With vdW-DF2, we obtain for GeCO<sub>4</sub> (I-4, No. 82) (remark: doubtful) a directionally averaged hole effective mass (harmonic mean) of 4.115 mₑ.